Simulation summary

V_O defect in the interface region of Al2O3 on In0.5Ga0.5As(110), 2.5 Å into the amorphous Al2O3 from interface 2, the lower (110) face of In0.5Ga0.5As against Al2O3, at a site bonded to 3 Al; HSE06 (remark: one site in one model; this method missed its lab check); isotropic hyperfine coupling constant A_iso of the 27Al nucleus with the most spin density, charge state +1 1032.7 MHz